Simulation summary

[r2SCAN meta-GGA] TbCuW₂O₈ (space group P1̄, triclinic): shortest W–O bond length = 1.75 Å, shortest Cu–O bond length = 1.94 Å, shortest Tb–O bond length = 2.26 Å
[r²SCAN+U] LiCrP₂O₇ (space group P2₁, monoclinic): shortest P–O bond length = 1.51 Å, shortest Li–O bond length = 1.94 Å, shortest Cr–O bond length = 1.95 Å
[r2SCAN meta-GGA] ScHf₂Pt₃ (space group Pmmn, orthorhombic): shortest Hf–Pt bond length = 2.68 Å, shortest Sc–Pt bond length = 2.73 Å
[r²SCAN+rVV10] RhBi₃ (space group Im3̄, cubic): shortest Rh–Bi bond length = 2.70 Å
[r2SCAN meta-GGA] HfNbGe₂Sb₂ (space group P4mm, tetragonal): d_NN(Ge–Ge) = 2.66 Å, shortest Nb–Ge bond length = 2.77 Å, shortest Hf–Ge bond length = 2.84 Å, shortest Nb–Sb bond length = 2.90 Å, shortest Hf–Sb bond length = 2.93 Å
[r2SCAN meta-GGA] Ca2Pt4ZnSn3 (space group P-4m2): shortest Pt–Sn bond length = 2.60 Å, shortest Pt–Zn bond length = 2.64 Å, shortest Ca–Pt bond length = 3.32 Å
[r2SCAN meta-GGA] Y₂RuGa₆ (space group P3̄m1, trigonal): shortest Ru–Ga bond length = 2.53 Å, shortest Y–Ga bond length = 3.04 Å
[r2SCAN meta-GGA] Sc15Si9C (space group P63mc): shortest Sc–C bond length = 2.27 Å, shortest Sc–Si bond length = 2.73 Å
[r²SCAN+rVV10] Tl₃SeF (space group P2₁/m, monoclinic): shortest Tl–F bond length = 2.39 Å, shortest Tl–Se bond length = 3.00 Å
[r²SCAN+rVV10] Ca2PbCdCl8 (space group P2/m): shortest Cd–Cl bond length = 2.62 Å, shortest Ca–Cl bond length = 2.73 Å, shortest Pb–Cl bond length = 2.85 Å
[r2SCAN meta-GGA] La2Co3NiP4 (space group P-4m2): shortest Co–P bond length = 2.25 Å, shortest Ni–P bond length = 2.37 Å, shortest La–P bond length = 3.04 Å
[r2SCAN meta-GGA] SrCd₂Ge₂ (space group I4/mmm, tetragonal): d_NN(Ge–Ge) = 2.53 Å, shortest Cd–Ge bond length = 2.80 Å, shortest Sr–Ge bond length = 3.45 Å